First-principles data

According to LC-ωPBE-D3(BJ)/SMD//B3LYP-D4 with no outer waters, the aqueous conversion of [Bi(C4H5O6)(H2O)7]²⁺ (square antiprismatic, singlet, ligand bound by 1 carboxyl O, protonated at alcohol O ×2 and carboxyl O) to [Bi(C4H5O6)(H2O)5]²⁺ (pentagonal bipyramidal, singlet, ligand bound by 1 alcohol OH and 1 carboxyl O, protonated at alcohol O, carboxyl O and coordinated alcohol O) (balanced by liquid water; ligand, in any protonation state: L-tartrate) (remark: not checked against measurements) has a standard Gibbs energy difference (products − reactants) at 25 °C of 0.3 kJ mol⁻¹. According to r2SCAN+rVV10, the etch step (*Si)(*SiH)2Si(OCH3) + HCl(g) → (*Si)(*SiH)SiCl(OCH3) + *SiH2 (HCl breaking the Si-Si chain bond) on Si(110), with one H on each top Si atom (1.25 nm² cell) has a length of the newly formed Si–Cl bond in the product of 2.11 Å and a length of the newly formed Si–H bond in the product of 1.50 Å. At the rev-vdW-DF2//r2SCAN+rVV10 level, the reaction Si2H6(g) + Cl* → SiH3* + SiH3Cl(g) (exchange with a surface group; the two bonds swap partners) at a surface Ge atom on chlorine-terminated Ge(001)-2×1 surface (2.56 nm² cell) (remark: not checked against measurements) shows an adsorption energy before reaction (negative if bound) of -0.21 eV, a ΔE_rxn from the separated reactants to the separated products of -0.71 eV, a reaction energy excluding product desorption (separated reactants to adsorbed products) of -0.76 eV and a desorption energy of the volatile product of 0.05 eV. At the ωB97M-V without VV10//ωB97X-D3(BJ) level, gaseous Y(NH2)(NMe2)2 (name: amidobis(dimethylamido)yttrium) shows a dipole moment μ of 0.06 D. At the PBEsol on r2SCAN geometries level, a Cd-for-Nb substitution (CdNb) in niobium nitride NbN [#187] (remark: not checked against measurements; a structure wasn't relaxed in its final electronic state) shows a Cd impurity formation energy, referenced to bulk Cd and bulk Nb of 5.17 eV. At the r2SCAN with half a core hole level, an O atom (neighbours In at 2.08 Å (which has 5 O), In at 2.10 Å (6 O), In at 2.13 Å (5 O); 2.38 Å from the defect) at an O vacancy (charge +2; the missing O was bonded to 3 In and 1 Ga; nearest metals In at 2.1 Å, Ga at 2.2 Å, In at 2.3 Å, In at 2.6 Å and Ga at 3.4 Å) in indium gallium oxide (amorphous, 1 In per 1 Ga) (remark: such values missed their lab check; a learned potential made the glass) shows an O K-edge NEXAFS onset shift referenced to the same atom without the defect of -0.60 eV and a defect-induced shift of the same atom's O K-edge absorption centroid of 0.05 eV. According to r2SCAN+rVV10, the reaction Si-Si + HCl → Si-Cl + H-Si of one molecule with one Si-Si bond in amorphous Si44O66 (SiOₓ, x = 1.5) (mean over 3 typical bonds) (remark: barely checked against measurements; the glass is a bond-switching model; probably about 0.2 eV too low, to judge by coupled cluster on molecules; many such bonds gave no path) has a saddle-point energy (isolated molecule + pristine glass taken as zero) of 1.62 eV and an energy barrier relative to the most stable pre-reaction complex at the bond of 1.55 eV. At the HSE06 (relaxed in HSE06) + transition-state theory with r2SCAN prefactors level, interstitial H in non-crystalline In-W oxide of metal ratio In:W = 14:1 (156-atom sample no. 4) (remark: a learned potential made the glass; the activation energy is too high, to judge by measurements on In-Ga-Zn oxides) shows an Arrhenius Ea of defect diffusivity D, charge +1, 100–400 °C of 1.01 eV and a lg(D0 / cm² s⁻¹), charge state +1, Arrhenius fit over 100–400 °C of -2.4.